Calculated properties

TASK run on Al_In-H complex near the a-Al2O3/a-In3GaZn2O8 interface, 2.3 Å deep in a-In3GaZn2O8, measured from interface 1 (remark: one site in one model; a metastable level in HSE06; the glass itself may hold the carrier; the same calculation in HSE06 missed its lab check) finished: transition level above valence band of amorphous In3GaZn2O8 (0/-1) = 1.83 eV
r2SCAN run on N on O's site near the interface of amorphous HfO2 on amorphous In3GaZn2O8, 6.4 Å into the amorphous In3GaZn2O8 from interface 1 (remark: one site in one model; one charge is only metastable; the glass itself may hold the carrier; includes a wider rearrangement of the stack; the same calculation in HSE06 missed its lab check) finished: transition level above valence band of amorphous In3GaZn2O8 (+2/+1) = 1.44 eV